Task: estimate the EAM (force field) result for the (1 0 0) surface of tetragonal Zr₈Au (space group I4/mmm) (t_film = 4.8 Å).
Answer: surface energy 1.52 J/m2

Q: What does DFT-r2SCAN give for the (110) surface of Ti4Rh5Al (space group P4/mmm) (6.2 Å film)?
A: The surface energy is 2.11 J/m2.

Q: What does Stillinger-Weber (force field) give for the (0 1 0) surface of monoclinic ordered Hg₀.₄Zn₀.₆S₀.₈Se₀.₂ (space group Cm) (t_film = 7.9 Å)?
A: The surface energy is 0.90 J/m2.

Task: estimate the r2SCAN+SOC result for the (1 0 0) surface of tetragonal YRh₂B₂C (space group I4/mmm) (t_film = 9.4 Å).
Answer: surface energy 2.02 J/m2

Task: estimate the DFT (LDA) result for the (1 0 0) surface of tetragonal Np₂Pt₂In (space group P4/mbm) (t_film = 11.4 Å) (remark: doubtful: it includes the strain energy of another functional's geometry).
Answer: surface energy 1.81 J/m2

Task: estimate the r2SCAN+D4 result for the (0 1 0) surface of monoclinic InGa₂As₂Sb (space group Cm) (t_film = 8.4 Å).
Answer: surface energy 0.68 J/m2

Task: estimate the DFT-r2SCAN result for the (101̄0) surface of hexagonal LaRhGa (space group P6̄2m) (t_film = 6.1 Å).
Answer: surface energy 1.11 J/m2

Q: What does r2SCAN+SOC give for the (1 0 0) surface of tetragonal WPtAu (space group P4/nmm) (t_film = 5.5 Å)?
A: The surface energy is 1.95 J/m2.

Q: What does DFT-PBEsol give for the (1 1 0) surface of cubic Ba₂FeBiO₆ (space group Fm3̄m) (t_film = 8.7 Å) (remark: not the ground state)?
A: The surface energy is 0.84 J/m2.

Task: estimate the DFT-HSE06 result for the (101̄1) surface of rhombohedral La₄ZnAl₂ (space group R3̄m) (t_film = 4.5 Å) (remark: doubtful: it includes the strain energy of another functional's geometry).
Answer: surface energy 0.94 J/m2

Q: What does HISS give for the (100) surface of Sc4TiN4 (space group I4/m) (13.9 Å film) (remark: doubtful: it includes the strain energy of another functional's geometry)?
A: The surface energy is 2.00 J/m2.

Q: What does MACE-MPA-0 (machine-learned potential) give for the (010) surface of Ca3Ni2Ga3 (space group C2/m) (4.1 Å film)?
A: The surface energy is 0.76 J/m2.